compound, symmetry, case, method, remark, substitutional energy [eV]
FePt3, P4/mmm, "nickel dopant on an iron site, 1 in 8", DFT (PBEsol), doubtful, 0.57
YSc3In2N6, P3m1, "oxygen dopant on a nitrogen site (site 1 of 6), 1 in 24", DFT-LDA, doubtful: it includes the strain energy of another functional's geometry, -3.05
D022 TiAl3, I4/mmm, "platinum dopant on an aluminum site (site 2 of 2), 1 in 27", r2SCAN+SOC, -, -0.82
Sc2Co3Si, P6_3/mmc, "indium dopant on a silicon site, 1 in 6", DFT (PBEsol), -, 2.48
TaAs, I4_1md, "cadmium dopant on a tantalum site, 1 in 18", MS0, doubtful: it includes the strain energy of another functional's geometry, 3.40
RhNiP, P4/nmm, "aluminum dopant on a nickel site, 1 in 8", r2SCAN+rVV10, -, 1.72
SrYBS4, P21/m, "Ge substituting for B, 1 in 4", DFT (PBEsol), -, 1.95
α-cristobalite GeO2, -, "iron dopant on a germanium site, 1 in 8", r2SCAN meta-GGA, -, 2.31
InGa7P5As3, Pm, "Si substituting for Ga (site 2 of 7), 1 in 28", r2SCAN+D3(BJ), doubtful, 1.58
half-Heusler TiPtGe, F-43m, "Ru substituting for Ti, 1 in 8", HSE06 hybrid DFT, doubtful: it includes the strain energy of another functional's geometry, 4.15
A15 V3Au, -, "cadmium dopant on a vanadium site, 1 in 24", r2SCAN+SOC, doubtful: it includes the strain energy of another functional's geometry, 1.02
Co2AuCu3Sn6, P312, "nickel dopant on a cobalt site (next to 2 Cu and 6 Sn), 1 in 6", r2SCAN meta-GGA, doubtful: it includes the strain energy of another functional's geometry, -0.53
AuGa2Se4, P-42m, "germanium dopant on a gallium site, 1 in 8", TM, doubtful: it includes the strain energy of another functional's geometry, 0.56
Ti4GaSn, P-6m2, "Ge substituting for Ga, 1 in 6", r2SCAN+SOC, doubtful: it includes the strain energy of another functional's geometry, -0.37
La3InO6, Cmc21, "Cd substituting for In, 1 in 4", DFT (PBEsol), -, 2.57
RbKPdBr4, Pmmm, "sodium dopant on a rubidium site, 1 in 8", r2SCAN+D3(BJ), -, 0.79
BaHfS3, Cmmm, "iodine dopant on a sulfur site (6-fold site), 1 in 18", r2SCAN meta-GGA, -, 1.52
HfPd12In3, P4/mmm, "lithium dopant on a palladium site (site 2 of 5), 1 in 24", HSE06 hybrid DFT, doubtful: it includes the strain energy of another functional's geometry, -0.52
Nb3WMo4, P4/mmm, "titanium dopant on a tungsten site, 1 in 4", r2SCAN meta-GGA, doubtful, -0.17
HfZr2Ti5N4, Pmm2, "niobium dopant on a titanium site (site 4 of 4), 1 in 15", DFT (PBEsol), -, 0.53
Heusler MnCo2Si, Fm-3m, "arsenic dopant on a silicon site, 1 in 8", r2SCAN meta-GGA, -, 1.09
β-BiNbO4, -, "platinum dopant on a niobium site (site 1 of 2), 1 in 4", r2SCAN+D3(BJ)-ATM, -, 9.19
Ca2IrInN, P4/mmm, "carbon dopant on a nitrogen site, 1 in 6", DFT-LDA, doubtful: it includes the strain energy of another functional's geometry, 1.95
Sr3HfFe2O9, P-3m1, "Ru substituting for Fe, 1 in 6", r2SCAN meta-GGA, doubtful, 0.61
stannite Cu2HgSnSe4, I-42m, "chromium dopant on a copper site, 1 in 8", SevenNet-l3i5 (machine-learned potential), -, 0.53
SrCa2LaIr, P2/m, "Fe substituting for Ir, 1 in 6", HSE06 hybrid DFT, doubtful: it includes the strain energy of another functional's geometry, 2.32
Zr4GaPN2, P-6m2, "oxygen dopant on a nitrogen site, 1 in 8", DFT (PBEsol), -, -1.07
AlB2P2As, C2, "N substituting for P (next to 2 Al and 2 B), 1 in 12", HSE06 hybrid DFT, -, 0.54
HgGa4P4Se, Cm, "tin dopant on a phosphorus site (site 1 of 4), 1 in 12", HSE06 hybrid DFT, -, 2.05
HfMoO4, I41/amd, "Sb substituting for Mo, 1 in 4", r2SCAN+rVV10, -, 2.62
CoCu2Al4, C2/m, "silver dopant on a copper site, 1 in 10", MACE-MPA-0 (machine-learned potential), -, 0.42
Cd2ZnSeTe2, P3m1, "antimony dopant on a tellurium site (site 3 of 4), 1 in 16", r2SCAN+D3(BJ)-ATM, -, 1.52